First-principles data

Crystal & Space group & Case & Theory & Remark & Result \\
\hline
Al(NMe2)3 adsorbed on bare anatase TiO2(101) & - & coverage 0.86 per nm², intact & r2SCAN+rVV10 & the gap nearly closes, so it's sensitive to the cell and method; at best metastable, as a reacted form is lower in r2SCAN+rVV10 & shortest bond from adsorbate N to surface Ti 2.12 Å; shortest bond from adsorbate Al to surface O 1.93 Å; largest change in Al-N bond length on adsorption 0.273 Å; largest change in C-N bond length on adsorption 0.028 Å \\
clean (0001) facet of Ru & - & reaction AlMe3 → C3H8Al* + H* (by C-H scission; AlMe3 = trimethylaluminium) at a full inhibitor layer of (dimethylamino)trimethylsilane (bound by SiMe3(NMe2) → SiC5H14N* + ½ H2; 1.9 per nm²), A = 1.57 nm² per cell & rev-vdW-DF2//r2SCAN+rVV10 & not checked against measurements; the inhibitors move aside, over an unknown barrier & reaction energy (from the separated reactants to the adsorbed products) -1.63 eV \\
C-type Y2O3 & - & migration of the F_O–V_O pair, path: the lowest for long-range travel, charge +1 & DFT-HSE06 & not checked against measurements & migration barrier 2.16 eV \\
the aqueous cleavage of the Si-Si bond of Si(SiH3)2(OH)-SiH3 (a cluster model of silicon) by HF & - & no further explicit waters, etchant at 1 mol/L, direct path with no adduct & ωB97M-V/C-PCM//B3LYP-D4 & this method missed its lab check; the change with temperature is unreliable & log10 of the Eyring rate per bond in s⁻¹ (80 °C, 1 mol/L of etchant) -12.2 \\
ZnF2(110) & - & reaction ZnI* + F* → Zn vacancy + ZnFI(g) at a top Zn atom (originally bonded to 5 F), 1.65 nm² cell & r2SCAN+rVV10 & not checked against measurements & desorption energy of the etch product 3.56 eV \\
Be–Rh pair (neutral atoms, isolated) & - & collision treated classically, repulsive wall only, lowest state found, as a function of relative translational energy & scalar-relativistic LDA & not checked against measurements & momentum-transfer cross section (at 100 eV) 2.09 Å²; momentum-transfer cross section (at 300 eV) 1.18 Å²; momentum-transfer cross section (at 1000 eV) 0.536 Å²; momentum-transfer cross section (at 3000 eV) 0.226 Å² \\
amorphous In-Ga-Zn-O (In:Ga:Zn = 3:1:1) & - & O atom (bonded to 3 In and 1 Zn; 3.06 Å from the defect) at interstitial H (charge -1; as H on metal; nearest metals Zn at 1.6 Å, Zn at 1.7 Å, In at 2.6 Å, In at 2.7 Å and In at 3.5 Å) & LAK on r2SCAN geometries & such values missed their lab check; a learned potential made the glass; usually not the lowest form at this charge; includes a lasting rearrangement of the glass & quadrupole coupling C_Q of ¹⁷O -0.39 MHz \\
Sc(N(CH3)2)3 adsorbed on Al/Sc-terminated Al3Sc(111) & - & - & detailed balance with unit sticking on r2SCAN+rVV10//rev-vdW-DF2 & the same calculation in rev-vdW-DF2 missed its lab check on binding energies & log10 of the desorption rate constant in s⁻¹ (200 °C) -10.4; log10 of the desorption rate constant in s⁻¹ (300 °C) -5.2; log10 of the desorption rate constant in s⁻¹ (400 °C) -1.5 \\
amorphous organosilicate dielectric (SiCOH) containing one -CH3 group per silicon atom (simulated as Si22C22O33H66) & - & one CH4 molecule, at the transition state in the bottleneck of one cell, centered 1.76 Å from the nearest atom of the unperturbed glass, shortest contact H···H 2.08 Å & r2SCAN+rVV10 & the glass is a bond-switching model; the gas only turns or shifts at the saddle; a lower path may be missing; the top is approximate, as no saddle converged & Bader charge of the molecule 0.00 e; longest bond length in the molecule 1.090 Å; largest displacement of an atom of the glass 2.31 Å; strain energy of the glass 0.55 eV \\
amorphous In-Ga-Zn oxide (In:Ga:Zn = 3:1:2) & - & In atom (bonded to 6 O at 2.09 to 2.26 Å), defect-free, quenched sample 2 & r2SCAN with semicore states & such values missed their lab check, which had only other elements; a learned potential made the glass; the sign means little, as η is near 1 & quadrupole coupling C_Q of ¹¹⁵In 131 MHz \\
2×1-reconstructed Si(100) slab with both atoms of every dimer singly H-terminated & - & surface Si atom (bonded to H and 2 Si, and to O of the adsorbate; 0.1 Å above the adsorbate-free surface's top heavy atom; one of 2 alike) beside reacted H2O2 (split into O (on Si) and H2O (with no bond to the surface)), coverage = 0.85/nm2 & HSE06 ΔSCF on r2SCAN+rVV10 geometries & other products may be lower & core-level Si 2p3/2 binding energy (from the vacuum level of the adsorbate-free surface, calibrated to one measured line) 105.13 eV; core-level Si 2p3/2 binding-energy shift (relative to the substrate's own line) 1.22 eV \\
Cu & Fm-3m & Al-Ru pair (Al on Cu's site and Ru on Cu's site), 108-site supercell, 3.55 Å apart, on lattice sites 3.57 Å apart, sharing 4 host neighbours & DFT-r2SCAN & this method missed its lab check on indium's pairs in Cu and Ag & binding energy (positive if they attract) 0.027 eV \\
unimolecular gas-phase decomposition of FeI2(CO) to FeI2 + CO & - & - & B2GP-PLYP-D3(BJ)//ωB97X-D3(BJ) & not checked against measurements & bond dissociation energy at 0 K 0.56 eV \\
the gas-phase reaction AsMe2(OtBu) → AsMe2 + OtBu & - & - & PBE0-D3(BJ) & not checked against measurements & bond dissociation enthalpy at 298 K 288.9 kJ/mol; reaction entropy at 298 K and 1 bar 181 J/(mol K) \\
amorphous Ta2O5 with 4.7 OH/nm² & - & reaction O-H* + Ru(tmm)(CO)3 → O-Ru(CO)3(tmm·H)* (Ru(tmm)(CO)3 = tricarbonyl(trimethylenemethane)ruthenium) at a full inhibitor layer of ethanol (bound by EtOH + OH* → C2H5O* + H2O; 4.7 per nm²), less one molecule per cell,, 1.27 nm² slab cell, gas phase at 10 Pa & transition-state theory on r2SCAN+rVV10 & not checked against measurements; one patch of a glass that a learned potential made; the slab has a lower form; with estimated vibrations & Arrhenius activation energy of the reaction from the adsorbed state (250 °C) 1.11 eV; log10 of the prefactor of the reaction from the adsorbed state in s⁻¹ (250 °C) 12.2; log10 of the rate constant of the reaction from the adsorbed state in s⁻¹ (250 °C) 1.6; log10 of the reverse rate constant in s⁻¹ (250 °C) 0.3; log10 of the forward rate per site in s⁻¹, ignoring the reverse reaction (250 °C) -6.6 \\
F dopant at the O site of amorphous In-Zn-O with cation ratio In:Zn = 1:3 & - & O site originally coordinated by two Zn (1.99, 2.02 Å) and two In (2.13, 2.30 Å), Fermi level at the CBM, relative to ½F2 and ½O2 & HSE06 (relaxed in HSE06) & a learned potential made the glass; not checked against measurements; one site in one model & formation energy (charge +1) -0.64 eV; formation energy (charge -1) 0.80 eV \\
bare (100) face of TiN & - & reaction [C5H7O2]* + HfCl4 → Cl* + [C5H7O2]HfCl3* at a full inhibitor layer of acetylacetone (enol) (bound by Hacac → C5H7O2* + ½ H2; 3.4 per nm²), A = 1.78 nm² per cell & r2SCAN+rVV10 & an unconfirmed saddle & Bader charge of the reacting Ti atom at the transition state 1.92 e; Bader charge of the reacting O atom at the transition state -1.20 e; Bader charge of the reacting Hf atom at the transition state 2.33 e; Bader charge of the reacting Cl atom at the transition state -0.70 e \\
CH3C(N)NC(CH2)CH2* -> CH2C(CH2)NC(CH2)N* + H* on δ-Ni2Si(100) with Ni termination, in the b < a < c setting & - & - & RPBE//rev-vdW-DF2 & not checked against measurements & reaction energy (each species adsorbed separately) 1.12 eV \\
wurtzite AlN containing 33.3 at.% indium relative to total cations & - & (0001) thin film, in-plane biaxial strain 0%, one Al32In16N48 quasirandom supercell, homogeneous ferroelectric switching along the path through the planar h-BN-like configuration & DFT-r2SCAN & the same calculation in r2SCAN+rVV10 missed its lab check; real films switch at far lower fields & intrinsic coercive field from the path's steepest slope (forward) 41.9 MV/cm; intrinsic coercive field from the path's steepest slope (backward) 42.5 MV/cm \\
single Y atom on freestanding pristine monolayer 1T-TiS2 & - & - & RPBE on r2SCAN+rVV10 geometries & not checked against measurements & barrier to pass through the sheet from where it lands 2.96 eV \\
slab model of the tetragonal HfO2 (001) surface (P42/nmc, free-standing, 6 cation layers) & - & hkl for a 3.6 × 3.6 × 5.2 Å cell, ε_biax = +3%, bare, symmetry enforced & r2SCAN+rVV10 & not checked against measurements; keeps its phase only while its symmetry is held & mean bond length in cation layer 1 (counted from the surface, mean of both faces) 2.064 Å; mean bond length in cation layer 2 (counted from the surface, mean of both faces) 2.127 Å; mean bond length in cation layer 3 (counted from the surface, mean of both faces) 2.149 Å \\
Br loss from SiBrCl* to give SiCl* and Br* on the Si-terminated (10-11) facet of hexagonal-phase MoSi2 & - & - & r2SCAN+rVV10//rev-vdW-DF2 & the same calculation in rev-vdW-DF2 missed its lab check; the surface itself rearranges & activation barrier from the adsorbed reactant 0.32 eV \\
bond cleavage in gaseous AuCl(CO)⁻ yielding Au(CO)⁻ and a neutral Cl atom & - & - & ωB97M-V//ωB97X-D3(BJ) & not checked against measurements; unsure, as CCSD(T) disagrees & dissociation energy at 0 K 3.94 eV \\
phosphosilicate glass with one P to eight Si (modelled as Si32P4O74) & - & one N2 molecule, at one cell's lowest site, centred 3.21 Å from the nearest atom of the undisturbed glass, closest contact N to O 3.08 Å, at rest & r2SCAN+rVV10 & the glass is a bond-switching model & Bader charge of the molecule -0.01 e; bond length in the molecule 1.112 Å; largest displacement of an atom of the glass 0.04 Å; strain energy of the glass 0.00 eV \\